* amorphous In-Ga-Zn oxide (In:Ga:Zn = 3:2:1), O atom (bonded to 2 In and 1 Ga at 1.82 to 2.22 Å), defect-free, quenched sample 7: LAK on r2SCAN geometries (remark: such values missed their lab check; a learned potential made the glass; the sign means little, as η is near 1) nuclear quadrupole coupling constant C_Q of ¹⁷O -4.64 MHz
* amorphous InGaZnO_x (In/Ga/Zn molar ratio 3/1/1), O atom (bonded to 2 In and 2 Ga; 3.38 Å from the defect) at an O vacancy (charge +2; the missing O was bonded to 2 In and 1 Ga; nearest metals Ga at 1.7 Å, In at 2.1 Å, In at 2.3 Å, In at 3.2 Å and Ga at 3.3 Å): HSE06 on r2SCAN geometries (remark: such values missed their lab check; a learned potential made the glass) nuclear quadrupole coupling constant C_Q of ¹⁷O -2.66 MHz
* amorphous InGaZnO_x (In/Ga/Zn molar ratio 5/1/3), O atom (bonded to 3 In; 2.70 Å from the defect) at an O vacancy holding two H (charge 0; as two H on metals; the missing O was bonded to 2 In and 2 Zn; nearest metals In at 2.1 Å, Zn at 2.3 Å, In at 2.4 Å, Zn at 2.6 Å and Zn at 3.7 Å): LAK on r2SCAN geometries (remark: such values missed their lab check; a learned potential made the glass) nuclear quadrupole coupling constant C_Q of ¹⁷O 4.55 MHz
* a-GaZnO (Ga:Zn = 2:1), O atom (bonded to 2 Ga and 1 Zn; 2.91 Å from the defect) (the higher in coupling of 2 such) at an O vacancy with two H 3.4 and 5.8 Å away (charge +2; as one H on metal and a hydroxyl; the missing O was bonded to 2 Ga and 1 Zn; the metals nearest to the vacant site are Ga at 1.7 Å, Ga at 2.0 Å, Zn at 2.2 Å, Ga at 3.3 Å and Zn at 3.4 Å): HSE06 on r2SCAN geometries (remark: such values missed their lab check; a learned potential made the glass; includes a lasting rearrangement of the glass) nuclear quadrupole coupling constant C_Q of ¹⁷O 5.90 MHz
* a-InGaO (In:Ga = 1:1), O atom (bonded to 1 In and 3 Ga at 1.97 to 2.16 Å), quenched structure 5, no defects: LAK on r2SCAN geometries (remark: such values missed their lab check; a learned potential made the glass) nuclear quadrupole coupling constant C_Q of ¹⁷O 1.63 MHz
* a-GaZnO (Ga:Zn = 5:1), O atom (bonded to 2 Ga and 1 Zn; 3.01 Å from the defect) at an O vacancy holding one H (charge -1; as H on metal; the missing O was bonded to 3 Ga; nearest metals Ga at 1.5 Å, Ga at 1.5 Å, Ga at 1.8 Å, Ga at 3.3 Å and Ga at 3.5 Å): r²SCAN (remark: such values missed their lab check; a learned potential made the glass; metals trap two of the electrons) nuclear quadrupole coupling constant C_Q of ¹⁷O 5.59 MHz, electric-field-gradient (EFG) asymmetry η 0.43
* a-GaZnO (Ga:Zn = 1:2), O atom (bonded to 2 Ga and 2 Zn; 3.04 Å from the defect) at an O vacancy holding one H (charge +1; as H on metal; the missing O was bonded to 2 Ga and 1 Zn; nearest metals Zn at 1.9 Å, Ga at 2.0 Å, Ga at 2.4 Å, Zn at 3.2 Å and Ga at 3.3 Å): LAK on r2SCAN geometries (remark: such values missed their lab check; a learned potential made the glass; the sign means little, as η is near 1) nuclear quadrupole coupling constant C_Q of ¹⁷O -1.93 MHz
* a-InZnO (In:Zn = 2:1), O atom (bonded to 3 In and 1 Zn; 2.68 Å from the defect) at an O vacancy (charge +2; the missing O was bonded to 4 In; nearest metals In at 2.4 Å, In at 2.5 Å, In at 2.5 Å, In at 2.7 Å and Zn at 3.5 Å): LAK on r2SCAN geometries (remark: such values missed their lab check; a learned potential made the glass) nuclear quadrupole coupling constant C_Q of ¹⁷O 3.12 MHz
* amorphous InGaZnO_x (In/Ga/Zn molar ratio 2/1/3), O atom (bonded to 3 In and 1 Ga; 3.55 Å from the defect) at interstitial H (charge +1; as a hydroxyl; nearest metals In at 2.5 Å, Zn at 2.6 Å, In at 2.6 Å, Zn at 2.7 Å and Zn at 2.8 Å): r²SCAN (remark: such values missed their lab check; a learned potential made the glass) nuclear quadrupole coupling constant C_Q of ¹⁷O 2.66 MHz, electric-field-gradient (EFG) asymmetry η 0.75
* amorphous InGaZnO_x (In/Ga/Zn molar ratio 1/2/1), O atom (bonded to 1 In and 2 Ga; 2.72 Å from the defect) at an O vacancy holding one H (charge +1; as H on metal; the missing O was bonded to 2 In, 1 Ga and 1 Zn; nearest metals Zn at 2.0 Å, In at 2.2 Å, In at 2.3 Å, Ga at 2.5 Å and In at 3.3 Å): HSE06 on r2SCAN geometries (remark: such values missed their lab check; a learned potential made the glass) nuclear quadrupole coupling constant C_Q of ¹⁷O 6.04 MHz
* amorphous In-Ga-Zn oxide (In:Ga:Zn = 1:3:6), O atom (bonded to 1 Ga and 2 Zn; 3.66 Å from the defect) at an O vacancy holding one H (charge -1; as H on metal; the missing O was bonded to 1 Ga and 3 Zn; nearest metals Zn at 1.5 Å, Ga at 1.7 Å, Zn at 2.0 Å, Zn at 2.3 Å and Ga at 3.4 Å): LAK on r2SCAN geometries (remark: such values missed their lab check; a learned potential made the glass; metals trap two of the electrons, and in HSE06 such forms are almost never as stable as charge +1) nuclear quadrupole coupling constant C_Q of ¹⁷O 4.12 MHz
* a-InGaO (In:Ga = 2:1), O atom (bonded to 3 In and 1 Ga at 2.04 to 2.32 Å), quenched structure 6, no defects: r2SCAN with semicore states (remark: such values missed their lab check; a learned potential made the glass) nuclear quadrupole coupling constant C_Q of ¹⁷O -2.37 MHz
* amorphous InGaZnO_x (In/Ga/Zn molar ratio 1/4/1), O atom (bonded to 2 Ga and 2 Zn; 3.05 Å from the defect) at an O vacancy (charge 0; the missing O was bonded to 1 In, 1 Ga and 2 Zn; nearest metals Zn at 1.7 Å, In at 1.7 Å, Zn at 1.8 Å, Ga at 2.4 Å and Ga at 3.6 Å): r²SCAN (remark: such values missed their lab check; a learned potential made the glass) nuclear quadrupole coupling constant C_Q of ¹⁷O 5.13 MHz, electric-field-gradient (EFG) asymmetry η 0.38
* amorphous In-Ga-Zn oxide (In:Ga:Zn = 2:1:2), O atom (bonded to 1 In and 3 Zn at 1.96 to 2.16 Å), defect-free, quenched sample 6: r2SCAN with semicore states (remark: such values missed their lab check; a learned potential made the glass) nuclear quadrupole coupling constant C_Q of ¹⁷O 3.27 MHz
* amorphous InGaZnO_x (In/Ga/Zn molar ratio 2/1/1), O atom (bonded to 1 In, 1 Ga and 2 Zn; 2.40 Å from the defect) at an O vacancy holding one H (charge -1; as H on metal; the missing O was bonded to 1 In, 1 Ga and 1 Zn; nearest metals Ga at 1.5 Å, In at 1.9 Å, Zn at 2.4 Å, Ga at 3.4 Å and Ga at 3.6 Å): LAK on r2SCAN geometries (remark: such values missed their lab check; a learned potential made the glass; it may ionize in a larger cell; metals trap two of the electrons, and in HSE06 such forms are almost never as stable as charge +1) nuclear quadrupole coupling constant C_Q of ¹⁷O 3.57 MHz
* a-InZnO (In:Zn = 5:1), O atom (bonded to 4 In; 2.95 Å from the defect) at interstitial H (charge -1; as a hydroxyl; nearest metals Zn at 2.5 Å, In at 2.6 Å, In at 2.6 Å, In at 2.7 Å and In at 3.1 Å): r²SCAN (remark: such values missed their lab check; a learned potential made the glass; it may ionize in a larger cell; metals trap two of the electrons, and in HSE06 such forms are almost never as stable as charge +1; includes a lasting rearrangement of the glass) nuclear quadrupole coupling constant C_Q of ¹⁷O 3.02 MHz, electric-field-gradient (EFG) asymmetry η 0.34
* a-InZnO (In:Zn = 1:3), O atom (bonded to 3 Zn; 3.32 Å from the defect) at interstitial H (charge +1; as a hydroxyl; nearest metals Zn at 2.4 Å, Zn at 2.5 Å, Zn at 2.7 Å, In at 2.8 Å and Zn at 3.0 Å): LAK on r2SCAN geometries (remark: such values missed their lab check; a learned potential made the glass) nuclear quadrupole coupling constant C_Q of ¹⁷O 3.69 MHz
* a-InGaO (In:Ga = 3:1), O atom (bonded to 2 In and 1 Ga; 3.42 Å from the defect) at interstitial H (charge +1; as a hydroxyl; nearest metals In at 2.5 Å, In at 2.7 Å, In at 2.9 Å, In at 3.0 Å and In at 3.1 Å): HSE06 on r2SCAN geometries (remark: such values missed their lab check; a learned potential made the glass) nuclear quadrupole coupling constant C_Q of ¹⁷O 4.70 MHz
* a-GaZnO (Ga:Zn = 1:5), O atom (bonded to 4 Zn at 1.87 to 2.16 Å), quenched structure 5, no defects: LAK on r2SCAN geometries (remark: such values missed their lab check; a learned potential made the glass) nuclear quadrupole coupling constant C_Q of ¹⁷O 2.28 MHz
* amorphous InGaZnO_x (In/Ga/Zn molar ratio 4/1/1), O atom (neighbours In at 2.05 Å (which has 5 O), In at 2.10 Å (6 O), In at 2.11 Å (5 O); 2.69 Å from the defect) at interstitial H (charge -1; as H on metal; nearest metals In at 1.8 Å, In at 2.1 Å, Zn at 3.0 Å, In at 3.1 Å and In at 3.4 Å): LAK on r2SCAN geometries (remark: such values missed their lab check; a learned potential made the glass; usually not the lowest form at this charge) nuclear quadrupole coupling constant C_Q of ¹⁷O 4.72 MHz, electric-field-gradient (EFG) asymmetry η 0.73
* amorphous InGaZnO_x (In/Ga/Zn molar ratio 10/1/1), O atom (bonded to 2 In and 1 Ga; 3.10 Å from the defect) at interstitial H (charge -1; as H on metal; nearest metals In at 1.8 Å, Ga at 2.3 Å, In at 2.9 Å, In at 2.9 Å and In at 3.7 Å): HSE06 on r2SCAN geometries (remark: such values missed their lab check; a learned potential made the glass; usually not the lowest form at this charge) nuclear quadrupole coupling constant C_Q of ¹⁷O 5.43 MHz
* amorphous InGaZnO_x (In/Ga/Zn molar ratio 1/1/4), O atom (bonded to 1 Ga and 2 Zn; 3.86 Å from the defect) at an O vacancy (charge 0; the missing O was bonded to 3 Zn; nearest metals Zn at 1.6 Å, Zn at 1.7 Å, Zn at 2.1 Å, Zn at 3.0 Å and Zn at 3.0 Å): r²SCAN (remark: such values missed their lab check; a learned potential made the glass) nuclear quadrupole coupling constant C_Q of ¹⁷O 5.89 MHz, electric-field-gradient (EFG) asymmetry η 0.42
* amorphous In-Zn oxide (In:Zn = 1:2), O atom (bonded to 1 In and 3 Zn; 3.09 Å from the defect) at an O vacancy (charge 0; the missing O was bonded to 2 In and 2 Zn; nearest metals Zn at 1.5 Å, Zn at 1.6 Å, In at 2.3 Å, In at 2.6 Å and Zn at 2.9 Å): HSE06 on r2SCAN geometries (remark: such values missed their lab check; a learned potential made the glass) nuclear quadrupole coupling constant C_Q of ¹⁷O 1.75 MHz
* amorphous InGaZnO_x (In/Ga/Zn molar ratio 2/3/1), O atom (bonded to 1 In and 2 Ga at 1.84 to 2.11 Å) (the lower in coupling of 2 such), quenched structure 6, no defects: r2SCAN with semicore states (remark: such values missed their lab check; a learned potential made the glass) nuclear quadrupole coupling constant C_Q of ¹⁷O 4.22 MHz
* a-InZnO (In:Zn = 1:5), O atom (bonded to 4 Zn; 2.93 Å from the defect) at an O vacancy holding one H (charge +1; as H on metal; the missing O was bonded to 4 Zn; nearest metals Zn at 1.9 Å, Zn at 2.0 Å, Zn at 2.1 Å, Zn at 2.1 Å and Zn at 3.5 Å): HSE06 on r2SCAN geometries (remark: such values missed their lab check; a learned potential made the glass) nuclear quadrupole coupling constant C_Q of ¹⁷O 1.25 MHz
* amorphous InGaZnO_x (In/Ga/Zn molar ratio 5/1/6), O atom (bonded to 1 In, 1 Ga and 1 Zn; 3.77 Å from the defect) at an O vacancy holding one H (charge -1; as H on metal; the missing O was bonded to 2 In and 2 Zn; nearest metals Zn at 2.0 Å, In at 2.0 Å, Zn at 2.2 Å, In at 2.4 Å and Zn at 3.1 Å): LAK on r2SCAN geometries (remark: such values missed their lab check; a learned potential made the glass; it may ionize in a larger cell; metals trap two of the electrons, and in HSE06 such forms are almost never as stable as charge +1) nuclear quadrupole coupling constant C_Q of ¹⁷O 4.59 MHz
* amorphous In-Ga oxide (In:Ga = 1:2), O atom (bonded to 2 In and 1 Ga at 1.79 to 2.11 Å), defect-free, quenched sample 5: LAK on r2SCAN geometries (remark: such values missed their lab check; a learned potential made the glass) nuclear quadrupole coupling constant C_Q of ¹⁷O 3.40 MHz
* amorphous In2O3, O atom (bonded to 4 In at 2.18 to 2.28 Å) (the lower in coupling of 2 such), defect-free, quenched sample 5: LAK on r2SCAN geometries (remark: such values missed their lab check; a learned potential made the glass; the sign means little, as η is near 1) nuclear quadrupole coupling constant C_Q of ¹⁷O -2.17 MHz
* Ga2O3 in the amorphous phase, O atom (bonded to 3 Ga; 3.76 Å from the defect) (the lower in coupling of 2 such) at interstitial H (charge +1; as a hydroxyl; nearest metals Ga at 2.4 Å, Ga at 2.4 Å, Ga at 2.6 Å, Ga at 2.7 Å and Ga at 3.4 Å): r²SCAN (remark: such values missed their lab check; a learned potential made the glass) nuclear quadrupole coupling constant C_Q of ¹⁷O 4.73 MHz, electric-field-gradient (EFG) asymmetry η 0.52